monoclinic Tl3DyY2Se6 (C2/m) / r2SCAN+rVV10 / electron mass (along b) 0.56 m_e / electron mass (along a) 0.56 m_e / electron mass (normal to the ab plane) 3.2 m_e
monoclinic B2S3 (Cc) / DFT-r2SCAN / electron mass (at 10° from the normal to the ab plane) 0.55 m_e / electron mass (along b) 0.73 m_e / electron mass (at 10° from a) 1.0 m_e
monoclinic RbSrTaS4 (P21/m) / r2SCAN+rVV10 / electron mass (along b) 0.70 m_e / electron mass (at 13° from c) 1.6 m_e / electron mass (at 13° from the normal to the bc plane) 4.2 m_e
triclinic CeAgBr6 (P-1) / r2SCAN+rVV10 / electron mass (at 4° from [01−1]) 0.44 m_e / electron mass (at 4° from [111]) 9.6 m_e / electron mass (at 16° from [1−10]) 36 m_e
monoclinic MoMn2P12 (C2/c) / DFT-r2SCAN / electron mass (along b) 0.51 m_e / electron mass (at 6° from the normal to the bc plane) 0.71 m_e / electron mass (at 6° from c) 2.9 m_e
monoclinic C12H8N2O7S (Cc) / r2SCAN+rVV10 / electron mass (along b) 6.1 m_e / electron mass (along a) 7.3 m_e
triclinic Cu2Pt3O8 (P-1) / DFT-r2SCAN / electron mass (at 18° from [1−10]) 5.0 m_e / electron mass (at 17° from [111]) 11 m_e / electron mass (at 16° from the normal to the ab plane) 26 m_e
Sc2OBr2 (C2/m) / r2SCAN+rVV10 / electron mass (at 9° from c) 2.2 m_e / electron mass (at 9° from the normal to the bc plane) 3.2 m_e / electron mass (along b) 3.4 m_e